First-principles data

compound	symmetry	system	theory	result	observed
cubic Si₄GeC₃	P-43m	-0.8% biaxial strain parallel to (001)	HSE03	mean density of states in a window of roughly ±0.2 eV centred on E_F 0.085 states/eV per atom; strain-induced change in total energy 1.705 meV per atom; average in-plane stress (σ_xx + σ_yy)/2 (tensile > 0) -2.719 GPa	-
tetragonal intermetallic Ir₂NiGa	P4/mmm	-	PBEsol+SOC	mean density of states in a window of roughly ±0.2 eV centred on E_F 0.764 states/eV per atom	-
monoclinic Au₄SnSb (gold tin antimonide)	C2/m	-	DFT (PBEsol)	mean density of states in a window of roughly ±0.2 eV centred on E_F 0.417 states/eV per atom; directionally averaged bare plasma frequency 7.770 eV; direction-averaged resistivity scaling figure of merit (ρ_0λ) 9.309 10⁻¹⁶ Ω m²	-
tetragonal LaPdGe₂Si	I4mm	-	DFT (r2SCAN)	mean density of states in a window of roughly ±0.2 eV centred on E_F 0.243 states/eV per atom	-
tetragonal LaSiAl₃	I4mm	-	DFT (r2SCAN)	mean density of states in a window of roughly ±0.2 eV centred on E_F 0.385 states/eV per atom; directionally averaged bare plasma frequency 4.725 eV; intraband plasma energy for polarisation parallel to the basal plane 4.394 eV; unscreened plasma frequency along c 5.326 eV; direction-averaged resistivity scaling figure of merit (ρ_0λ) 15.87 10⁻¹⁶ Ω m²; basal-plane ρλ 18.51 10⁻¹⁶ Ω m²	-
Fe2Pt3Co	C2/m	-	rev-vdW-DF2	mean density of states in a window of roughly ±0.2 eV centred on E_F 0.890 states/eV per atom; spin polarisation near the Fermi level -55.40 %; highest spin magnetic moment among all atomic sites 2.995 μB	-
tetragonal intermetallic MgTiZn	P4/nmm	-	N12	mean density of states in a window of roughly ±0.2 eV centred on E_F 0.731 states/eV per atom; G_VRH 47.40 GPa; Hill-averaged Young's modulus 116.8 GPa; elastic constant C11 107.7 GPa; elastic constant C12 49.77 GPa; elastic constant C13 57.23 GPa	-
tetragonal intermetallic SrRhGa	P4/nmm	+1.5% biaxial strain parallel to (001), zero out-of-plane strain	AM05	mean density of states in a window of roughly ±0.2 eV centred on E_F 0.293 states/eV per atom; strain-induced change in total energy 4.402 meV per atom; average in-plane stress (σ_xx + σ_yy)/2 (tensile > 0) 2.128 GPa	-
CaPdAuP2	I-4m2	-	r²SCAN+SOC	mean density of states in a window of roughly ±0.2 eV centred on E_F 0.238 states/eV per atom	-
Re5Ga	Cmmm	+3% biaxial strain in the (100) plane	MS-PBEl	mean density of states in a window of roughly ±0.2 eV centred on E_F 1.018 states/eV per atom	-
cubic PtSi (platinum silicide)	Pm-3m	-	DFT (PBEsol)	mean density of states in a window of roughly ±0.2 eV centred on E_F 0.323 states/eV per atom; mean Fermi speed 10.31 10⁵ m/s	-
hexagonal NbVCN	P-6m2	-	r²SCAN+SOC	mean density of states in a window of roughly ±0.2 eV centred on E_F 0.472 states/eV per atom; highest spin magnetic moment among all atomic sites 0.762 μB; magnitude of the largest atomic orbital magnetic moment 0.024 μB	-
trigonal Nb₂CuCS₂	P3m1	-0.5% biaxial strain parallel to (11-20)	TM	mean density of states in a window of roughly ±0.2 eV centred on E_F 0.266 states/eV per atom	-
rhombohedral ZrTiCSe	R3m	-	LDA (VWN)	mean density of states in a window of roughly ±0.2 eV centred on E_F 0.177 states/eV per atom; mean Fermi speed 3.300 10⁵ m/s	-
tetragonal MoAlC (molybdenum aluminum carbide)	P4/nmm	-	DFT (PBEsol)	mean density of states in a window of roughly ±0.2 eV centred on E_F 0.493 states/eV per atom; directionally averaged bare plasma frequency 6.592 eV; intraband plasma energy for polarisation parallel to the basal plane 7.647 eV; unscreened plasma frequency along c 3.664 eV; direction-averaged resistivity scaling figure of merit (ρ_0λ) 8.005 10⁻¹⁶ Ω m²; basal-plane ρλ 6.090 10⁻¹⁶ Ω m²	-
tetragonal intermetallic ScRhCu₂	P4/mmm	-	DFT (PBEsol)	mean density of states in a window of roughly ±0.2 eV centred on E_F 0.187 states/eV per atom; G_VRH 64.99 GPa; Hill-averaged Young's modulus 171.2 GPa; elastic constant C11 223.1 GPa; elastic constant C12 117.7 GPa; elastic constant C13 128.2 GPa	-
tetragonal Ni₅SiAs	P4/mmm	under uniaxial strain of -1% in the [001] direction	SCAN+rVV10	mean density of states in a window of roughly ±0.2 eV centred on E_F 0.545 states/eV per atom	-
CaF2-type FeSi₂	-	+1% biaxial strain parallel to (111), zero out-of-plane strain	HSEsol	mean density of states in a window of roughly ±0.2 eV centred on E_F 0.680 states/eV per atom; mean Fermi speed 5.344 10⁵ m/s; strain-induced change in total energy 3.158 meV per atom; average in-plane stress (σ_xx + σ_yy)/2 (tensile > 0) 4.037 GPa	-
Ti3Ir2NiAl3	P-62m	-	DFT (PBEsol)	mean density of states in a window of roughly ±0.2 eV centred on E_F 0.389 states/eV per atom; G_VRH 90.61 GPa; Hill-averaged Young's modulus 233.3 GPa; elastic constant C11 306.4 GPa; elastic constant C12 137.8 GPa; elastic constant C13 125.0 GPa	-
BaNiPF	P4/nmm	-	hybrid DFT (HSE06)	mean density of states in a window of roughly ±0.2 eV centred on E_F 0.225 states/eV per atom	-
trigonal intermetallic RhNiCu	P3m1	-	WC	mean density of states in a window of roughly ±0.2 eV centred on E_F 1.207 states/eV per atom; mean Fermi speed 2.935 10⁵ m/s; spin polarisation near the Fermi level -27.21 %; highest spin magnetic moment among all atomic sites 0.662 μB	-
tetragonal ordered LaP₀.₅Sb₀.₅	P4/mmm	-	r²SCAN+rVV10	mean density of states in a window of roughly ±0.2 eV centred on E_F 0.061 states/eV per atom	-
trigonal Hf₃C₂N	P-3m1	-	MS-B86bl	mean density of states in a window of roughly ±0.2 eV centred on E_F 0.152 states/eV per atom	-
tetragonal RuPdP (ruthenium palladium phosphide)	P4/nmm	-	mBEEF	mean density of states in a window of roughly ±0.2 eV centred on E_F 0.613 states/eV per atom	-
orthorhombic intermetallic Al₃Ni₂	Immm	-1% biaxial strain parallel to (100)	DFT (r2SCAN)	mean density of states in a window of roughly ±0.2 eV centred on E_F 0.410 states/eV per atom; strain-induced change in total energy 2.059 meV per atom; average in-plane stress (σ_xx + σ_yy)/2 (tensile > 0) -2.682 GPa	-
ScRhZn2	I4/mmm	on the lattice of ScRhCu2	DFT (PBEsol)	mean density of states in a window of roughly ±0.2 eV centred on E_F 0.265 states/eV per atom; mean Fermi speed 7.605 10⁵ m/s; directionally averaged bare plasma frequency 5.572 eV; intraband plasma energy for polarisation parallel to the basal plane 5.919 eV; unscreened plasma frequency along c 4.804 eV; direction-averaged resistivity scaling figure of merit (ρ_0λ) 12.71 10⁻¹⁶ Ω m²	-
trigonal intermetallic CoNi₂In₂	P3m1	-	WC	mean density of states in a window of roughly ±0.2 eV centred on E_F 1.029 states/eV per atom; spin polarisation near the Fermi level -36.34 %; highest spin magnetic moment among all atomic sites 1.016 μB	-
Pt7Ni	Fm-3m	+2% biaxial strain in the (001) plane	r²SCAN+rVV10	mean density of states in a window of roughly ±0.2 eV centred on E_F 1.399 states/eV per atom; spin polarisation near the Fermi level -29.86 %; highest spin magnetic moment among all atomic sites 1.130 μB; strain-induced change in total energy 9.514 meV per atom; average in-plane stress (σ_xx + σ_yy)/2 (tensile > 0) 4.828 GPa	-
tetragonal Y₂LaInO (yttrium lanthanum indium oxide)	P4/mmm	constrained to the Y₂ScInO lattice	hybrid DFT (HSE06)	mean density of states in a window of roughly ±0.2 eV centred on E_F 0.397 states/eV per atom	-
tetragonal intermetallic Cu₃Al	I4/mmm	-	DFT (PBEsol)	mean density of states in a window of roughly ±0.2 eV centred on E_F 0.311 states/eV per atom; mean Fermi speed 9.631 10⁵ m/s; G_VRH 50.64 GPa; Hill-averaged Young's modulus 136.6 GPa; E − E(Fm-3m) -17.91 meV per atom; ν (Hill average) 0.349	Cu3Al (bcc, Im-3m): Young's modulus 81.4 GPa (polycrystal, 873 K)
rhombohedral intermetallic BaMgCu₂	R-3m	-	r²SCAN+SOC	mean density of states in a window of roughly ±0.2 eV centred on E_F 0.549 states/eV per atom; mean Fermi speed 5.581 10⁵ m/s	-
rhombohedral intermetallic PdAuCu₂	R3m	-	DFT (PBEsol)	mean density of states in a window of roughly ±0.2 eV centred on E_F 0.391 states/eV per atom; mean Fermi speed 7.565 10⁵ m/s; G_VRH 51.49 GPa; Hill-averaged Young's modulus 140.8 GPa; elastic constant C11 260.9 GPa; elastic constant C12 144.4 GPa	-